bilayer of BiTeCl (Te-Bi-Cl from the bottom) on BiTeCl (Cl-Bi-Te from the bottom) in AcB AcB stacking, sites lettered from the bottom, anions in capitals; HSE06-D3(BJ) on r2SCAN+rVV10 geometries (remark: not checked against measurements; sensitive to the layer spacing, which this method didn't relax); energy relative to AcB CbA stacking -30.22 meV per unit cell
Si<sub>0.5</sub>Ge<sub>0.5</sub>(100) with all dimers as OH–Si–Ge–H, alternating in orientation along the row, O atom (bonded to 2 Si of the surface) of reacted N2O (split into N2 (with no bond to the surface) and O (on Si)), coverage 0.82 per nm²; r2SCAN ΔSCF on r2SCAN+rVV10 geometries (remark: not checked against measurements; one random arrangement of the alloy; other products may be lower); core-level O 1s binding-energy shift (relative to O bonded to N in gaseous N2O) -6.16 eV; initial-state part of the O 1s shift (relative to O bonded to N in gaseous N2O) -2.72 eV; final-state (screening) part of the O 1s shift (relative to O bonded to N in gaseous N2O) -3.44 eV
amorphous Al<sub>2</sub>O<sub>3</sub> with 7.2 OH groups/nm², F atom (in F5W; bonded to W; accepting 2 H bonds from O; one of 4 alike) of the adsorbed product of the step O-H* + WF6 → O-WF5* + HF, coverage 0.90 per nm²; r2SCAN+rVV10 (remark: one small patch, and a learned potential made the glass; the surface is metastable, as it has a lower form; the product may have lower forms); bond length F-W 1.91 Å; shortest hydrogen-bond length from H to its acceptor (accepted from O) 1.88 Å; height above the adsorbate-free surface's top heavy atom 0.4 Å
zinc(II) oxide (ZnO), magnesium atom occupying a zinc lattice site paired with an oxygen-site vacancy, net spin 1 μB at charge +1 and 0 μB at charge 0; HSE06 + one-dimensional multiphonon theory (remark: one charge is never the lowest (negative U); the pair isn't bound at some charges; from an extrapolated curve; other routes probably dominate; such values missed their lab check badly, and real capture can be far faster); direct multiphonon capture cross-section at 300 K (hole capture at charge 0) 3.5e-19 cm²; direct multiphonon capture cross-section at 150 K (hole capture at charge 0) 2.2e-19 cm²; direct multiphonon capture cross-section at 450 K (hole capture at charge 0) 4.2e-19 cm²; direct multiphonon capture coefficient at 300 K (hole capture at charge 0) 3.1e-12 cm³/s; activation energy of the capture cross-section near 300 K (hole capture at charge 0) 0.02 eV
single Ga atom on free-standing ML 1H-MoTe<sub>2</sub> with one empty Te column; rev-vdW-DF2 on r2SCAN+rVV10 geometries (remark: the same calculation in r2SCAN+rVV10 missed its lab check); energy relative to the free atom (at the transition state for passing through) -1.80 eV; energy relative to an adatom on the pristine sheet (at the transition state for passing through) -0.57 eV
tetragonal rutile stannic oxide, indium atom occupying a tin lattice site, charge +1, spin 1, about C2v symmetry, nucleus: Sn with 6 O at 2.05 to 2.08 Å, 3.64 Å from the atom with the most spin, mean of 4 alike; r2SCAN on HSE06 geometries (remark: the isotropic part lacks core polarization); isotropic ¹¹⁹Sn hyperfine coupling a 16.2 MHz; axial ¹¹⁹Sn hyperfine coupling b (A∥ = a + 2b) -0.50 MHz
HfSi2 (Cmcm), off-center N on Si's site, the 4c Si site whose nearest neighbor is Si at 2.58 Å; r2SCAN (remark: not checked against measurements; only metastable, as the same atoms are lower as a pair); formation energy relative to that of N's most stable site (extreme Hf-rich limit, where a native defect costs no energy) 1.29 eV; formation energy relative to that of N's most stable site (extreme Si-rich limit, where a native defect costs no energy) 2.71 eV; formation energy relative to that of N's most stable site (chemical potentials midway between their two extremes) 1.33 eV
alpha-quartz silicon dioxide, aluminum atom occupying a silicon lattice site paired with interstitial hydrogen, net spin 1 μB at charge +1 and 0 μB at charge 0; r2SCAN (remark: one charge would lose its carrier to a band; depends on the cell's size; this method missed its lab check); transition level above valence band (+1/0) -0.15 eV; transition level below conduction band (+1/0) 6.76 eV